Computed values

hexagonal Co5Hf (space group P6/mmm)
functional: DFT (r2SCAN)
magnetic moment: 1.3 Bohr magnetons per atom

cubic ZrIn2Br6 (space group Fm-3m)
functional: optB86b-vdW
magnetic moment: 0.0 Bohr magnetons per atom

tetragonal PtCeSi (space group I4_1md)
functional: DFT (PBE)
magnetic moment: 0.2 Bohr magnetons per atom

tetragonal TcCoO4 (space group I4_1md)
functional: DFT (r2SCAN)
magnetic moment: 0.0 Bohr magnetons per atom

hexagonal Pt3Ni2La (space group P6/mmm)
functional: DFT (r2SCAN)
remark: the magnetic order is undecided
magnetic moment: 0.0 Bohr magnetons per atom

trigonal BiCaNaF6 (space group P3)
functional: DFT (r2SCAN)
magnetic moment: 0.0 Bohr magnetons per atom

monoclinic NaBTeO5 (space group C2)
functional: DFT (r2SCAN)
magnetic moment: 0.0 Bohr magnetons per atom

TlCrCl3 (space group C2/c)
functional: DFT (PBE)
magnetic moment: 0.0 Bohr magnetons per atom

CoTiVS4 (space group Cm)
functional: DFT (r2SCAN)
magnetic moment: 0.0 Bohr magnetons per atom

minrecordite CaZnC2O6
functional: r2SCAN+rVV10
magnetic moment: 0.0 Bohr magnetons per atom

cubic cesium perchlorate
functional: hybrid DFT (HSE06)
magnetic moment: 0.0 Bohr magnetons per atom

Fe3AlGe2 (space group P6/mmm)
functional: DFT (r2SCAN)
magnetic moment: 0.0 Bohr magnetons per atom

VFe2B2 (space group Pmm2)
functional: DFT (r2SCAN)
remark: the magnetic order is undecided
magnetic moment: 0.0 Bohr magnetons per atom

orthorhombic vanadium(III) oxyfluoride (space group Pmn2_1)
functional: r2SCAN+U+rVV10
magnetic moment: 0.7 Bohr magnetons per atom

cubic TaBiRb2O6 (space group Fm-3m)
functional: DFT (r2SCAN)
magnetic moment: 0.0 Bohr magnetons per atom

tetragonal SnMn2Li3As (space group P4/nmm)
functional: DFT (r2SCAN)
magnetic moment: 0.0 Bohr magnetons per atom

orthorhombic Cu2Ce2LiSi3 (space group Cmcm)
functional: DFT (r2SCAN)
magnetic moment: 0.0 Bohr magnetons per atom

SrIn2Se4 (space group Cccm)
functional: DFT (r2SCAN)
magnetic moment: 0.0 Bohr magnetons per atom

CsMgTaO4 (space group P-1)
functional: DFT (r2SCAN)
magnetic moment: 0.0 Bohr magnetons per atom

monoclinic cesium hexabromoniobate(V) (space group C2/c)
functional: r2SCAN+rVV10
magnetic moment: 0.0 Bohr magnetons per atom

tetragonal IrNi (space group I4_1/amd)
functional: DFT (PBE)
magnetic moment: 0.0 Bohr magnetons per atom

Cs2SrSn4 (space group R3m)
functional: DFT (PBE)
magnetic moment: 0.0 Bohr magnetons per atom

cubic VCo8S8 (space group Fm-3m)
functional: DFT (PBEsol)
magnetic moment: 0.0 Bohr magnetons per atom

tetragonal bismuth arsenate (space group I4_1/amd)
functional: DFT (PBE)
magnetic moment: 0.0 Bohr magnetons per atom